an antiparallel bilayer of PtS2 on HfS2 sliding from AbC AcB to AbC BaC stacking, sites lettered from the bottom, anions in capitals, strained to a common lattice by optB86b-vdW (remark: not checked against measurements) => theoretical interlayer shear strength, sliding out of AbC AcB stacking 395 MPa